Simulation summary

CuCo (space group Pm-3m) / PBE / density of states within about 0.2 eV of the Fermi level 0.832 states/eV per atom / mean Fermi velocity 3.252 10⁵ m/s / spin polarisation near the Fermi level -68.05 % / largest spin moment on one atom 1.459 μB
MoCo3 (space group Pm-3m), on the lattice of TaCo3 / PBE / net moment 0.2 μB per atom